First-principles data

With r²SCAN+rVV10, we obtain for an unsupported (101) nanosheet comprising 8 cationic layers of orthorhombic Pca21-ZrO₂ (polar c axis, coverage of 3 HF per 37 Å² on each face) (remark: not checked against measurements; includes the effect of the field from its faces' net charge; the bare film is only metastable; it may have no barrier to the lower form; only metastable) a [E(slab + n HF) − E(bare slab) − n E(HF)]/n of -2.124 eV.